## dysprosium manganese phosphide (Dy2Mn6P5) (space group I4/mmm)
GGA-PBE results
E_f: -0.79 eV atom⁻¹

## Ga4P3As (space group Cm)
revPBE results
remark: doubtful: it includes the strain energy of another functional's geometry
E_f: -0.38 eV atom⁻¹

## MgHg3S3Se (space group Pm)
GGA-PBE results
remark: doubtful
E_f: -0.43 eV atom⁻¹

## La3Sn7 intermetallic (space group Cmmm)
GGA-PBE results
remark: doubtful: it includes the strain energy of another functional's geometry
E_f: -0.60 eV atom⁻¹